Calculated properties

When the Ge<sub>Al</sub> defect in tetragonal CuAlCl<sub>4</sub> (#82) (1 in 5) is calculated with DFT (PBEsol), the net spin moment of the cell is 1 μB and the largest spin moment on one atom is 0.147 μB.
We ran r2SCAN+D3(BJ) on Hf2Pt2InSb (I-42d) and found that its hole mass (harmonic mean over directions) is 0.398 m_e.
When orthorhombic FeCo<sub>2</sub>B (#33) is calculated with DFT (r2SCAN), the net magnetic moment is 1.3 μB per atom.
We ran mTASK on the La<sub>V</sub> defect in zircon-type ScVO<sub>4</sub> (#141) (25% La) and found that its net spin moment of the cell is 2 μB and its largest spin moment on one atom is 0.792 μB.
When the Si<sub>As</sub> defect (site 1 of 2) in monoclinic Cd<sub>2</sub>Ge<sub>2</sub>PAs<sub>3</sub> (#5) (1 in 12) is calculated with DFT-LDA (remark: doubtful: the moment doesn't fit the electron count, so bands are partly filled on this k-mesh), the net spin moment of the cell is 0.672 μB and the largest spin moment on one atom is 0.087 μB.
We ran r2SCAN+SOC on the Nb<sub>Si</sub> defect in ThSi2-type YSi<sub>2</sub> (1 in 20) and found that its density of states within about 0.4 eV of the Fermi level is 0.450 states/eV per atom.
When cubic MgYAuCu (#216) is calculated with DFT (r2SCAN), the lattice constant a is 6.770 Å, the density is 8.001 g/cm³, the mean distance to the nearest neighbour is 2.931 Å and the shortest distance between two atoms is 2.931 Å.
When a rhombohedral Cr<sub>2</sub>RhN(11-20) slab (#160) (4.0 Å film) is calculated with DFT (r2SCAN), the density of states within about 0.2 eV of the Fermi level is 1.266 states/eV per atom.
When tetragonal Au<sub>2</sub>Cu<sub>3</sub> (#139) is calculated with rMS-RPBEl, the density of states within about 0.2 eV of the Fermi level is 0.306 states/eV per atom.
We ran r2SCAN+D3(BJ)-ATM on the In<sub>Ge</sub> defect in double perovskite MgLa<sub>2</sub>GeO<sub>6</sub> (1 in 4) and found that its substitution energy is 3.7 eV.
When monoclinic Hf<sub>2</sub>WTiO<sub>8</sub> (#6) is calculated with DFT (r2SCAN), the density of states within about 0.4 eV of the Fermi level is 0.190 states/eV per atom, the spin polarisation near the Fermi level is 95.30 % and the largest spin moment on one atom is 0.773 μB.
When the neutral V<sub>Sb</sub> defect (site 1 of 2) in monoclinic ScBiSb<sub>2</sub>Te<sub>6</sub> (#8) (30-atom cell) is calculated with DFT-LDA (remark: doubtful: the moment doesn't fit the electron count, so bands are partly filled on this k-mesh), the net spin moment of the cell is 0.587 μB and the largest spin moment on one atom is 0.143 μB.
When monoclinic MgAu<sub>2</sub>F<sub>8</sub> (#12) is calculated with HSE06+D3 (remark: doubtful: two programs disagree under rVV10), the theoretical widest gap near the Fermi level is 3.805 eV and the theoretical gap between filled and empty levels is 3.805 eV.
When an orthorhombic TiSi(100) slab (#65) (9.0 Å film) is calculated with r2SCAN+rVV10, the density of states within about 0.2 eV of the Fermi level is 0.730 states/eV per atom.
When the (110) surface of Gd2AgZn (P4/mmm) (5.1 Å film) is calculated with HISS, the density of states within about 0.2 eV of the Fermi level is 0.657 states/eV per atom, the spin polarisation near the Fermi level is 37.14 % and the largest spin moment on one atom is 7.450 μB.
We ran DFT (PBEsol) on monoclinic Ti<sub>6</sub>CN<sub>2</sub>O<sub>3</sub> (#12) and found that its volume is 10 Å³ per atom.
We ran PET-OMat-S (machine-learned potential) on cubic ScIrCoGa (#216) and found that its longitudinal speed of sound in a polycrystal is 5.018 km/s, its transverse speed of sound in a polycrystal is 2.599 km/s and its elastic Debye temperature is 355.3 K.
We ran DFT (PBEsol) on tetragonal La<sub>4</sub>PdPt<sub>3</sub>Ge<sub>4</sub>N<sub>4</sub> (#121) and found that its density is 9.626 g/cm³, its mean distance to the nearest neighbour is 2.141 Å, its lattice constant a is 5.591 Å, its lattice constant c is 17.59 Å, its mean distance from Pd to its 8 nearest neighbours is 2.628 Å and its mean distance from Pt to its 8 nearest neighbours is 2.637 Å.
When triclinic Sc<sub>14</sub>Hf<sub>14</sub>Ir<sub>19</sub>Pd<sub>2</sub> (#1) (close pair) is calculated with DFT (PBEsol), the density of states within about 0.4 eV of the Fermi level is 0.454 states/eV per atom.
When monoclinic MgY<sub>2</sub>F<sub>8</sub> (#12) is calculated with DFT (r2SCAN), the volume is 13 Å³ per atom.
When Ti substituting for Ca (20-fold site) in CaNi2Ga (C2/m) (1 in 9) is calculated with SevenNet-l3i5 (machine-learned potential), the substitution energy is 0.8 eV.
When tetragonal Hf<sub>3</sub>RhCu<sub>2</sub> (#123) is calculated with PET-OMAD-S (machine-learned potential), the shear modulus (Hill average) is 33.84 GPa, the Young's modulus (Hill average) is 93.92 GPa, the elastic constant C11 is 162.3 GPa, the elastic constant C12 is 137.5 GPa, the elastic constant C13 is 121.9 GPa and the elastic constant C33 is 168.9 GPa.
When orthorhombic Ti<sub>3</sub>Pb (#63) is calculated with r2SCAN+rVV10, the density of states within about 0.4 eV of the Fermi level is 1.104 states/eV per atom.
We ran MACE-MPA-0+D3(BJ) (machine-learned potential) on K7RbPd4S4Se4 (P1) and found that its bulk modulus is 33 GPa.